* Si: silicon with 1 C, 1 N and 2 H added, and 1 Si removed, in charge state −1, structure 3f1611: PBEsol E<sub>rel</sub> (start = 0) -1.47 eV